DFT results

With PBE+D3(BJ), we obtain for the (110) surface of orthorhombic tridymite (silicon dioxide) (C222₁, #20) (4.4 Å film) an E_vac − E_VBM of 8.33 eV. Measurements on SiO2 (amorphous) find an ionisation energy of 9.4 eV.
Calculations on the (001) surface of B1 lutetium monosulfide (21.2 Å film) with DFT-PBE (remark: doubtful: it includes the strain energy of another functional's geometry) yield a specific surface energy of 0.51 J/m2.
Calculations on the (110) surface of pyrite iridium dioxide (8.6 Å film) with DFT (LDA) yield a density of electronic states g(E) within roughly 0.2 eV on either side of the Fermi level of 0.676 states/eV per atom.
With PBE+D3, we obtain for SnGeS₂Se₂ (Pm, #6) a computed lowest direct bandgap of 0.381 eV.
With PET-OMat-S (machine-learned potential), we obtain for Si₂GeC (P4̄m2, #115) a V/N of 15.3 Å³/atom.
With DFT-PBEsol, we obtain for neutral carbon at an interstitial site (Cᵢ) in B1 hafnium mononitride (32-atom cell, N-rich) a defect formation energy of 4.44 eV.
With PET-OMAD-S (machine-learned potential), we obtain for Au3In2GaSb2 (Pmm2) an isotropic aggregate VS of 1.177 km/s and an elastic Debye temperature θD of 138.2 K.
Calculations on the (11-20) surface of YAlO3 (R-3c) (5.3 Å film) with DFT-r2SCAN yield a conduction band minimum below the vacuum level of 1.95 eV.
Calculations on silicon-site antimony (Sb(Si)) (site 3 of 4) in silicon carbide (Cm, #8) (1 in 16) with WC (remark: doubtful: it includes the strain energy of another functional's geometry) yield a ΔE_sub of 3.96 eV.
With HSE06@PBE, we obtain for a neutral gallium-on-aluminum antisite defect (Ga(Al)) (site 1 of 3) in GaAlN₂ (Cm, #8) (24-atom cell) (remark: doubtful) a computed largest energy gap near the Fermi level of 4.180 eV.
Calculations on the (100) surface of marcasite-type ruthenium ditelluride (Pnnm, #58) (5.3 Å film) with DFT-PBEsol yield an E_vac − EF of 4.69 eV.
Calculations on selenium-site bismuth (Bi(Se)) in PtSeTe (P3m1, #156) (1 in 9) with PET-MAD-S 1.6 (machine-learned potential) yield a ΔE_sub of 0.13 eV.
Calculations on tellurium-site antimony (Sb(Te)) in InBTeF₄ (F4̄3m, #216) (1 in 4) with rev-vdW-DF2 (remark: doubtful: the average over energy may be far from the value at the Fermi level itself, and can even change the other way) yield a density of electronic states g(E) within roughly 0.4 eV on either side of the Fermi level of 0.276 states/eV per atom.
With WC, we obtain for the (100) surface of PbSn (Pmma, #51) (11.9 Å film) a computed VBM–CBM gap of 0.00 eV.
Calculations on SrCa₃Pd₄In₂ (P1, #1) with SevenNet-0 (machine-learned potential) yield a bulk elastic modulus of 54 GPa.
With DFT-r2SCAN, we obtain for cadmium-site aluminum (Al(Cd)) in cadmium chromium sulfide (I4₁/amd, #141) (1 in 4) (remark: doubtful: the moment doesn't fit the electron count, so bands are partly filled on this k-mesh) a net spin magnetisation per cell of 24.89 μ_B and a largest single-site spin moment (m_max) of 3.169 μ_B.
Calculations on the (100) surface of C38-type manganese aluminum germanide (5.8 Å film) with DFT-PBEsol yield a specific surface energy of 1.69 J/m2.
With DFT-PBEsol, we obtain for the (001) surface of Fe₄Co (I4/mmm, #139) (21.1 Å film) a mean nearest-neighbor separation of 2.419 Å, a film thickness measured between the outermost atomic centers of 19.70 Å and a shortest interatomic contact of 2.414 Å.
With rev-vdW-DF2, we obtain for the (001) surface of FeB-type MnB (Pnma) (8.1 Å film) (remark: doubtful: it includes the strain energy of another functional's geometry) a specific surface energy of 3.60 J/m2.
With DFT-PBEsol, we obtain for HfTiN₂ (P4/mmm, #123) a density of electronic states g(E) within roughly 0.2 eV on either side of the Fermi level of 0.403 states/eV per atom and an avg. Fermi velocity vF of 7.454 10⁵ m/s.
With DFT-PBE, we obtain for the (010) surface of InGa2As3 (Cmc21) (3.5 Å film) a computed VBM–CBM gap of 1.67 eV.
With DFT-PBEsol, we obtain for nickel-site silver (Ag(Ni)) in C15 ZrNi₂ (1 in 16) a ΔE_sub of 1.31 eV.
With DFT-PBE, we obtain for the neutral selenium vacancy (V(Se)) (site 2 of 3) in a sheet of Ge₄SSe₃ (32-atom cell) a conduction band minimum below the vacuum level of 3.59 eV.
Calculations on WMoO6 (P4cc) with DFT-r2SCAN (remark: doubtful) yield an average electron effective mass of 0.27 m_0.